First-principles data

| compound | space group | system | functional | remark | result |
|---|---|---|---|---|---|
| Nb2Al | Fmmm, No. 69 | - | DFT (r2SCAN) | - | V/N 17.3 Å³/atom |
| B2NP | Pmn2_1, No. 31 | -2.25% axial strain along [010] at fixed cross-section | GFN1-xTB (tight binding) | - | E(ε) − E(0) 8.000 meV atom⁻¹; stress along the uniaxial loading direction (positive for tension) -13.16 GPa |
| MgAg2GeS4 | P-42m, No. 111 | - | r²SCAN+D3(BJ) | - | E_form -0.66 eV per atom |
| YScIn2N4 | P4mm, No. 99 | ε_biax = +2% in the (001) plane, all other strains zero | SevenNet-l3i5+D3(BJ) (machine-learned potential) | - | lowest q = 0 optical phonon frequency ν_opt (minus sign if imaginary) 99.31 cm-1 |
| Pt4Ge4Te3S | R3 | - | DFT-PBEsol | - | Hill-averaged shear modulus GH 68.92 GPa; VRH-averaged elastic modulus E 175.7 GPa; frequency of the highest optical mode at Γ in the computed cell 274.9 cm-1; mixing energy relative to PtGeTe and PtGeS in the P213 structure 45.75 meV atom⁻¹; Hill-averaged Poisson ratio 0.275; polycrystalline longitudinal sound velocity 4.596 km s⁻¹ |
| Sc2NiAs | Amm2 | - | PET-OMat-S (machine-learned potential) | - | Hill-averaged shear modulus GH 55.84 GPa; VRH-averaged elastic modulus E 141.8 GPa; Hill-averaged Poisson ratio 0.270; polycrystalline longitudinal sound velocity 5.837 km s⁻¹; transverse sound velocity vt of the polycrystalline aggregate 3.278 km s⁻¹; θD from the mean sound velocity 415.5 K |
| ScAgGa2 | P4/mmm, No. 123 | - | MACE-MPA-0 (machine-learned potential) | - | elastic stiffness constant C44 45.64 GPa; Hill-averaged Poisson ratio 0.294; polycrystalline longitudinal sound velocity 4.330 km s⁻¹; transverse sound velocity vt of the polycrystalline aggregate 2.339 km s⁻¹; θD from the mean sound velocity 296.4 K |
| CsNa2H2F | Immm | - | r²SCAN+D3(BJ) | - | V/N 18.1 Å³/atom |
| ErGeS | P4/nmm, No. 129 | - | MACE-MPA-0 (machine-learned potential) | - | elastic stiffness constant C44 44.21 GPa; Hill-averaged Poisson ratio 0.257; polycrystalline longitudinal sound velocity 4.493 km s⁻¹; transverse sound velocity vt of the polycrystalline aggregate 2.570 km s⁻¹; θD from the mean sound velocity 309.6 K |
| CoSn2 | Fm-3m | +1% biaxial strain in the (001) plane, other dimensions held | DFT (r2SCAN) | - | lowest q = 0 optical phonon frequency ν_opt (minus sign if imaginary) 138.7 cm-1 |
| KMg4As3 | P4/mmm, No. 123 | - | MGGAC | - | CBM effective mass 0.41 m0 |
| Pd2RhIn3 | P-3m1 | - | DFT (LDA) | - | calculated Eg 0.00 eV |
| ordered Hf0.25Zr0.75B | Cm, No. 8 | - | HSEsol | - | calculated Eg 0.00 eV |
| Pb3CdSe4 | C2/m, No. 12 | -1.5% (010) biaxial strain | GFN1-xTB (tight binding) | - | V/N 25.2 Å³/atom |
| HfRuNiSi2 | I-4m2 | - | DFT-PBEsol | without LO-TO splitting | top zone-centre optical mode 542 cm-1 |
| Ba2ZrGeO6 | P4/mmm, No. 123 | - | DFT-PBEsol | - | compression modulus 163 GPa |